DFT results

clean bixbyite Y₂O₃(111) surface, surface Y atom (bonded to 5 O, and to Br of the adsorbate; 0.9 Å below the adsorbate-free surface's top heavy atom; one of 3 alike) beside reacted HBr (split into Br (on Y) and H (on O)), adsorbed at an areal density of 0.52/nm²
functional: PBEsol ΔSCF on r²SCAN+rVV10 geometries
remark: its lab check passed, but had no case like this; its calibration, in a metal, may not carry over; other products may be lower; less sure for a transition metal in a compound
Y 3d5/2 core ionization energy (relative to the vacuum level of the surface with no adsorbate, calibrated using one experimental peak): 160.93 eV